First-principles data

Within r2SCAN+rVV10, Nb3C2 in R-3m, No. 166 is found to have a magnetization M of 0.00 μB per atom.